[HSEsol] Co2 Nb1 Si4 Ti1 (#115): calculated band gap = 0.00 eV
[r2SCAN] gahnite (zinc aluminate), +1.2% (111) biaxial strain: harmonic mean of the directional hole effective masses = 0.945 m0, strain energy = 3.682 meV per atom, average in-plane stress (tensile positive) = 5.383 GPa
[DD-PBE0] Mg6 O8 Sn1 (#225): calculated lowest direct band-gap energy E_dir = 6.873 eV
[TM] germanium monoselenide (#194): electronic density of states near the Fermi level (within about 0.2 eV) = 0.170 states/eV per atom, ⟨v_F⟩ = 6.167 10⁵ m/s
[r²SCAN+D3(BJ)] In1 Pd5 Zr4 (#123), -1% uniaxial strain parallel to [110]: electronic density of states near the Fermi level (within about 0.2 eV) = 0.920 states/eV per atom
[PET-OMat-S (machine-learned potential)] C1 Ga1 Mn1 Zr1 (#187): bulk elastic modulus = 134 GPa
[PBEsol+DMFT] B2 Pd1 Pt5 (#71): largest screened d-shell local moment in the paramagnetic phase = 0.033 μB, largest instantaneous d-shell magnetic moment = 0.738 μB, ratio of the quasiparticle effective mass to the band mass = 1.014
[r2SCAN] ZrMn₂ Laves phase, NM calculation: electronic density of states near the Fermi level (within about 0.4 eV) = 1.268 states/eV per atom
[HSE06] CuZrN2 (P3m1): calculated band gap = 0.00 eV
[MACE-MPA-0 (machine-learned potential)] K1 Mg1 Rb1 Sn1 Te4 (#93): formation energy per atom = -0.70 eV atom⁻¹
[optB88-vdW] Ga1 Hf2 N1 (#166), -1.5% uniaxial strain parallel to [11-20]: calculated band gap = 0.00 eV
[r²SCAN+SOC] La2Au4Zn2AlGa (C222), +5.4% shear strain between [100] and [010]: strain energy = 6.667 meV per atom, shear component of the stress tensor = 1.886 GPa
[PBEsol] Be1 Cd1 Se2 (#122): elastic constant C13 = 51.37 GPa, elastic constant C33 = 79.84 GPa, elastic constant C44 = 38.41 GPa, Poisson's ratio ν_H in the Hill approximation = 0.303, polycrystalline P-wave velocity = 4.402 km/s, transverse wave speed c_T in a polycrystalline solid = 2.339 km/s
[PBEsol] Ca1 Ga1 Pd1 (#14): Debye temperature Θ_D from the average sound velocity = 271.2 K
[PBEsol] C2 Cd1 Ge3 (#156): mean atomic volume = 16.5 Å³ per atom
[HSE06] Mo1 N6 W5 (#156): formation energy per atom = 0.04 eV atom⁻¹
[EAM (force field)] Al4 Cu1 Mo2 Ni1 (#38) (remark: doubtful: it relaxed to a cell whose proportions differ from the given one's by over 8%): bulk elastic modulus = 77 GPa
[GLLB-SC] α-boric oxide, -3% uniaxial strain parallel to [0001] (remark: doubtful): harmonic mean of the directional hole effective masses = 4.176 m0
[r²SCAN-L] Pd1 Pt1 S1 Se3 (#2), P-1-type order, 42% pairs of dissimilar atoms (remark: doubtful: it includes the strain energy of another functional's geometry): formation energy per atom = -0.33 eV atom⁻¹
[SevenNet-l3i5 (machine-learned potential)] manganese silicon nitride (#166) (remark: not the ground state; doubtful: it relaxed to a cell whose proportions differ from the given one's by over 8%): elastic constant C44 = 45.01 GPa, maximum phonon frequency at Γ (simulation cell) = 1141 1/cm, Poisson's ratio ν_H in the Hill approximation = 0.336, polycrystalline P-wave velocity = 7.397 km/s, transverse wave speed c_T in a polycrystalline solid = 3.674 km/s, Debye temperature Θ_D from the average sound velocity = 550.0 K
[HSE06] Ca1 H6 Lu1 Na1 (#174), +1.6% (11-20) biaxial strain: mean atomic volume = 11.2 Å³ per atom
[r2SCAN] V4 W1 (#166): length of lattice vector a = 4.279 Å, c = 13.08 Å, ρ = 9.310 g/cm^3, mean nearest-neighbour distance = 2.590 Å, shortest V nearest-neighbour distance = 2.588 Å, maximum first-shell bond length around vanadium = 3.040 Å
[r²SCAN+D3(BJ)] Hf2 S4 Se2 Sn1 (#156), P = 1 GPa: electron effective mass = 0.48 m0
[MACE-MPA-0 (machine-learned potential)] B1 C1 Fe1 Ti1 (#129) (remark: not the ground state; without LO-TO splitting): highest-frequency Γ mode without LO–TO splitting = 1064 1/cm
[r2SCAN] La1 P2 Sc1 (#166): mean atomic volume = 23.1 Å³ per atom
[PBEsol+D3(BJ)] F2 O6 P2 Te1 (#147), +2% (0001) biaxial strain: calculated lowest direct band-gap energy E_dir = 3.517 eV
[HSE06+D3] C16H48Ge4Tl2P2 (P-1) (remark: doubtful): harmonic mean of the directional hole effective masses = 8.571 m0
[PBEsol+DMFT] Ga1 Ru4 (#87): largest screened d-shell local moment in the paramagnetic phase = 0.187 μB, largest instantaneous d-shell magnetic moment = 1.578 μB, ratio of the quasiparticle effective mass to the band mass = 1.255
[PBEsol] Ca2 Ni3 (#164) (remark: without LO-TO splitting): highest-frequency Γ mode without LO–TO splitting = 296 1/cm
[HISS] Li1 Nb13 O33 (#12), shear strain of +0.75% between the [100] and [010] directions (remark: doubtful: the cells may differ in a second way, such as a distortion that only some of them made, so their differences needn't come from the stated change): electron effective mass = 0.86 m0
[PBEsol] TaP (I41md), +2% uniaxial strain along [001]: mean atomic volume = 15.6 Å³ per atom
[r2SCAN] Al3 Co4 Ti1 (#139), P = 9 GPa: length of lattice vector a = 3.984 Å, c = 11.32 Å, ρ = 6.739 g/cm^3, mean nearest-neighbour distance = 2.430 Å, shortest Co nearest-neighbour distance = 2.423 Å, maximum first-shell bond length around cobalt = 2.452 Å